Simulation summary

At the PBEsol level, ZrGa2-type TiAl2 shows a bulk modulus of 115 GPa.
At the PBEsol level, fcc Pt shows a bulk modulus of 293 GPa. In experiments on it, the bulk modulus is 278.3 GPa (fcc).
According to PBEsol, half-Heusler TaFeSb has a bulk modulus of 193 GPa.
At the PET-OMAD-S (machine-learned potential) level, cubic NbFeSb (F-43m, no. 216) (pressurized to 6 GPa) shows a bulk modulus of 202 GPa.
At the PBEsol level, Si2N2O (Cmc21) (at 8 GPa) shows a bulk modulus of 98 GPa.
According to r²SCAN, trigonal Zr4Al2CN (P-3m1, no. 164) has a bulk modulus of 139 GPa.
According to r²SCAN, Nb4Al2CN (P-3m1) has a bulk modulus of 197 GPa.
According to PBEsol, rutile OsO2 has a bulk modulus of 314 GPa.
According to PBEsol, hexagonal ordered Na1.5Li1.5Sb (P-6m2, no. 187) has a bulk modulus of 24 GPa.
At the PET-OMAD-S (machine-learned potential) level, tetragonal HfTaC2 (P4/mmm, no. 123) shows a bulk modulus of 268 GPa.
According to PBEsol, trigonal SrGaSiH (P3m1, no. 156) has a bulk modulus of 56 GPa.
According to PBEsol, AlB2-type TiB2 (P6/mmm, no. 191) has a bulk modulus of 266 GPa. Measurements on it find a bulk modulus of 244 GPa.